Computed values

a-InGaZnO4 (cooling rate 270 K/ps), In atom (bonded to 6 O at 2.15 to 2.27 Å), melt-quench model no. 4, without defects; HSE06 on r²SCAN geometries (remark: such values missed their lab check, which had only other elements; a learned potential made the glass); ¹¹⁵In quadrupole coupling C_Q (eQV_zz/h): 163 MHz